Simulation summary

When ZrGeO<sub>4</sub> in P4/nbm is calculated with GGA-PBEsol (remark: doubtful: the cell and its end members may not have kept one structure), the ΔE<sub>mix</sub> vs. Pbcn GeO<sub>2</sub> and Pbcn ZrO<sub>2</sub> is -20.02 meV/atom.